Simulation summary

AuSnSb in F-43m; HSE06; density of states within about 0.4 eV of the Fermi energy 0.306 states/eV per atom
Al$_4$Ni$_2$MoTi in Pmm2, niobium incorporated on the molybdenum sublattice (Nb$_{\mathrm{Mo}}$), 1 in 4; TM; density of states within about 0.4 eV of the Fermi energy 0.696 states/eV per atom
HgLiKF$_6$ in P312, neutral potassium self-interstitial (K$_{\mathrm{i}}$), 27-atom cell; r²SCAN+SOC (remark: doubtful: the average over energy may be far from the value at the Fermi level itself, and can even change the other way); density of states within about 0.4 eV of the Fermi energy 0.567 states/eV per atom
Zr7As4 in P-1, Bi substituting for As (site 4 of 4), 1 in 16; r2SCAN; density of states within about 0.4 eV of the Fermi energy 0.627 states/eV per atom